Calculated properties

| formula | space group | theory | disagreement between the RPA's formation energy and the functional's [eV per atom] |
|---|---|---|---|
| monoclinic hafnium zirconium oxide HfZrO4 | P2_1, monoclinic | derived from our DFT code (r2SCAN) and from the RPA on formation and cohesion (on r2SCAN's orbitals) | 0.033 |
| orthorhombic La-Ni-In compound LaNiIn4 | Cmcm, orthorhombic | derived from VASP (r2SCAN) and from the RPA on formation and cohesion (on r2SCAN's orbitals) | 0.044 |
| orthorhombic tungsten aluminum boride WAlB | Cmcm, orthorhombic | derived from our DFT code (r2SCAN) and from the RPA on formation and cohesion (on r2SCAN's orbitals) | 0.02 |
| HfAl2 | I41/amd | derived from VASP (r2SCAN) and from the RPA on formation and cohesion (on r2SCAN's orbitals) | 0.036 |
| orthorhombic Y3CS2 | Immm, orthorhombic | derived from VASP (r2SCAN) and from the RPA on formation and cohesion (on r2SCAN's orbitals) | 0.013 |
| α-WSi2 | - | derived from our DFT code (r2SCAN) and from the RPA on formation and cohesion (on r2SCAN's orbitals) | 0.022 |
| Tl2O3 | R-3c | derived from VASP (r2SCAN) and from the RPA on formation and cohesion (on r2SCAN's orbitals) | 0.024 |
| monoclinic lead hafnium zirconium oxide Pb2HfZrO6 | Cm, monoclinic | derived from our DFT code (r2SCAN) and from the RPA on formation and cohesion (on r2SCAN's orbitals) | 0.009 |
| hexagonal Ti-V compound TiV2 | P6/mmm, hexagonal | derived from our DFT code (r2SCAN) and from the RPA on formation and cohesion (on r2SCAN's orbitals) | 0.008 |
| rhombohedral scandium oxide Sc2O3 | R-3c, rhombohedral | derived from VASP (r2SCAN) and from the RPA on formation and cohesion (on r2SCAN's orbitals) | 0.009 |
| tetragonal vanadium ruthenium boride V2RuB2 | P4/mbm, tetragonal | derived from VASP (r2SCAN) and from the RPA on formation and cohesion (on r2SCAN's orbitals) | 0.06 |
| hexagonal yttrium aluminum nitride Y3AlN2 | P6_3/mmc, hexagonal | derived from our DFT code (r2SCAN) and from the RPA on formation and cohesion (on r2SCAN's orbitals) | 0.008 |
| tetragonal strontium tantalum oxide Sr3Ta2O7 | I4/mmm, tetragonal | derived from our DFT code (r2SCAN) and from the RPA on formation and cohesion (on r2SCAN's orbitals) | 0.027 |
| orthorhombic niobium ruthenium boride NbRuB3 | Cmcm, orthorhombic | derived from VASP (r2SCAN) and from the RPA on formation and cohesion (on r2SCAN's orbitals) | 0.03 |
| monoclinic tantalum niobium carbide TaNb5C6 | C2/m, monoclinic | derived from our DFT code (r2SCAN) and from the RPA on formation and cohesion (on r2SCAN's orbitals) | 0.033 |
| hexagonal niobium aluminum carbide Nb4AlC2 | P6_3/mmc, hexagonal | derived from our DFT code (r2SCAN) and from the RPA on formation and cohesion (on r2SCAN's orbitals) | 0.012 |
| cubic magnesium nitride Mg3N2 | Pn-3m, cubic | derived from our DFT code (r2SCAN) and from the RPA on formation and cohesion (on r2SCAN's orbitals) | 0.002 |
| cubic Zr-Ti-W compound ZrTiW4 | F-43m, cubic | derived from our DFT code (r2SCAN) and from the RPA on formation and cohesion (on r2SCAN's orbitals) | 0.038 |
| trigonal iridium silicide Ir3Si2 | P-3m1, trigonal | derived from our DFT code (r2SCAN) and from the RPA on formation and cohesion (on r2SCAN's orbitals) | 0.10 |
| orthorhombic mercury indium telluride HgIn2Te2 | Ibam, orthorhombic | derived from our DFT code (r2SCAN) and from the RPA on formation and cohesion (on r2SCAN's orbitals) | 0.006 |
| Li2Pd | P6/mmm | derived from VASP (r2SCAN) and from the RPA on formation and cohesion (on r2SCAN's orbitals) | 0.005 |
| CaRu3B2 | P6/mmm | derived from VASP (r2SCAN) and from the RPA on formation and cohesion (on r2SCAN's orbitals) | 0.10 |